HfCoGa5 in P4/mmm, interstitial H
functional: r2SCAN
Eb of one added H atom: -0.84 eV
relaxation volume of one H interstitial: 3.0 Å³
change in the cell's net magnetic moment due to a single hydrogen interstitial: 0.00 μB

Sm₃Y₂Pd₂Sb in #121, hydrogen interstitial defect
functional: r2SCAN
remark: 4f moments left out
Eb of one added H atom: 1.09 eV
relaxation volume of one H interstitial: 0.8 Å³
change in the cell's net magnetic moment due to a single hydrogen interstitial: 0.00 μB

Li2PdSi3 in P63/mmc, interstitial H
functional: r2SCAN
Eb of one added H atom: -0.97 eV
relaxation volume of one H interstitial: 4.9 Å³
change in the cell's net magnetic moment due to a single hydrogen interstitial: 0.00 μB

Ni3Ga4 in Ia-3d, interstitial H
functional: r2SCAN
Eb of one added H atom: -0.85 eV
relaxation volume of one H interstitial: 2.6 Å³
change in the cell's net magnetic moment due to a single hydrogen interstitial: 0.00 μB